Calculated properties

With DFT (r2SCAN), we obtain for Y2CTe in #194 a density of 5.87 g/cm³, an energy above competing phases of -31 meV/atom, a cohesive energy of 5.62 eV/atom and a states at Fermi level of 0.09 per eV per atom.